[HSE06 on r2SCAN geometries] MgZnO₂ (Pmc2₁) with 3.12% Cl substitution for O (1.3×10²¹ cm⁻³), ordered alloy, periodic array of neutral dopants, site beside 2 Mg and 2 Zn, at the undoped r2SCAN lattice, site symmetry m, no spin-orbit coupling (remark: this method missed its lab check; another form is close in energy, and other methods may prefer it): rise of the absorption edge (undoped host with as many electrons in rigid bands) = 1.117 eV, optical effective mass (undoped host with as many electrons in rigid bands) = 0.488 m_e, unscreened plasma energy (undoped host with as many electrons in rigid bands) = 1.93 eV
[detailed balance with unit sticking on r2SCAN+rVV10//rev-vdW-DF2] Ni(iPr-amd)2 adsorbed on Ni/Si-terminated NiSi(010) (axes b < a < c), iPr-amd: N,N'-diisopropylacetamidinate (remark: the same calculation in rev-vdW-DF2 missed its lab check on binding energies; the surface itself rearranges): log10 of the desorption rate constant in s⁻¹ (200 °C) = -21.3, log10 of the desorption rate constant in s⁻¹ (300 °C) = -13.7, log10 of the desorption rate constant in s⁻¹ (400 °C) = -8.5
[rev-vdW-DF2//r2SCAN+rVV10] fluorinated m-HfO₂(1̄11) with 18.3 F/nm², reaction Hf* + F* + HNMe2(g) → Hf(NMe2)* + HF(g) at a top Hf atom (originally bonded to 6 F; already out on the surface, 6.3 Å from its lattice site), in a rebuilt form of the surface, 1.31 nm² cell (remark: not checked against measurements; includes a rearrangement of the surface; the surface has many rebuilt forms, and lower ones may exist; the surface is metastable, as it has a lower form): reaction energy of the ligand's uptake = 0.90 eV
[PBEsol] otherwise hydrogen-terminated Si(110) surface, band of the bend of SiH bonded to three Si (2 modes per cell) at the reacting site before the step Cl* + H* → HCl(g) (at two top atoms that face each other across a trough (Ge-Cl and Ge-H)), 1.3 nm² cell (remark: not checked against measurements; rough, from few k-points): infrared intensity (per cell, summed over both in-plane directions) = 450 km/mol
[PBEsol ΔSCF on r2SCAN geometries] monoclinic ZrO2 [P21/c], Al on Zr's site next to Ge on Zr's site, charge -1, atom: O with 1 Al at 1.92 Å and 2 Zr at 2.13 to 2.17 Å, 1.9 Å from the defect (remark: such values missed their lab check): core-level O 1s binding-energy shift (relative to the same site in the perfect crystal) = -0.70 eV, core-level O 1s binding-energy shift (relative to the mean over O's sites in the perfect crystal) = -0.48 eV
[DD-RSH-CAM] Al₇BN₈ [Cm], Ir dopant on an Al site (Ir_{Al}), an ordered alloy, on the 4b site with 4 N neighbours at a mean 1.90 Å (remark: spin-orbit coupling matters here, and is left out; less sure for a partly filled d or f shell): transition level above valence band (-3/-4) = 5.01 eV, transition level below conduction band (-3/-4) = 0.89 eV
[HISS] wurtzite ZnO [P63mc], As on Zn's site, net spin 0 μB at charge +3 and 1 μB at charge +2 (remark: one charge is never the lowest (negative U); such values missed their lab check): relaxation energy (charge +3, from the geometry of charge +2) = 1.97 eV, Huang Rhys factor (charge +3, from the geometry of charge +2) = 40, effective phonon energy (charge +3, along the +3/+2 configuration coordinate) = 48 meV, effective phonon energy (charge +2, along the +3/+2 configuration coordinate) = 36 meV, emission width at 0 K (hole capture at charge +2) = 0.71 eV
[r2SCAN] Ir [Fm3̄m], (111) cleavage with F occupying interstitial sites on the fracture plane, 3.91 F per nm² or 1 per 4 primitive cells of the plane, neutral cell, cut between atomic planes 2.22 Å apart (remark: r2SCAN probably overstates the clean faces' magnetism): rigid separation energy (at a rigid opening of 0.25 Å) = 0.181 J/m², rigid separation energy (at a rigid opening of 0.45 Å) = 0.468 J/m², rigid separation energy (at a rigid opening of 0.49 Å) = 0.530 J/m², rigid separation energy (at a rigid opening of 0.65 Å) = 0.774 J/m², rigid separation energy (at a rigid opening of 0.9 Å) = 1.109 J/m², rigid separation energy (at a rigid opening of 2.2 Å) = 1.887 J/m²
[CCSD(T)//ωB97X-D3(BJ)] gas-phase ion-pair formation e⁻ + SnMe2(iPr) → SnMe2⁻ + iPr⁺ + e⁻ (remark: not checked against measurements): thermochemical threshold energy at 0 K = 8.04 eV
[r2SCAN + transition-state theory with a kT/h prefactor] O vacancy near the nitrided SiO₂/4H-SiC interface (polar faces), 0.4 Å into the amorphous SiO2 from interface 1, the Si face, (0001), of 4H-SiC against nitrided SiO2, total charge 0, reaction: Si-Si + HCl → Si-Cl + H-Si (remark: one path at one site in one model; may include a change elsewhere in the stack; not checked against measurements): log10 of the zero-point-corrected forward rate per second (at 125 °C) = 4.9, log10 of the zero-point-corrected forward rate per second (at 400 °C) = 8.4, log10 of the zero-point-corrected reverse rate per second (at 125 °C) = -8.2, log10 of the zero-point-corrected reverse rate per second (at 400 °C) = 0.7
[RPBE//r2SCAN+rVV10] Co(0001) with 4.8 Cl per nm² on its terrace, etch step *CoCl + *Cl → CoCl2(g) (the Co is an adatom, and takes Cl from the terrace), 0.84 nm² cell (remark: not checked against measurements; the open-shell product is less sure): reaction energy (to the separated products) = 1.68 eV, desorption energy of the gaseous product = 1.60 eV, desorption energy of the gaseous product (from its lowest adsorbed form found) = 1.73 eV
[r2SCAN+rVV10] H-covered Mo(100) at a coverage of 10.1 H atoms/nm², starting from the clean surface, 0.79 nm² cell (remark: r2SCAN+rVV10's magnetism here may be an artefact): mean Bader charge (added H bonded to 2 Mo) = -0.44 e, mean H-Mo bond length (added H bonded to 2 Mo) = 1.881 Å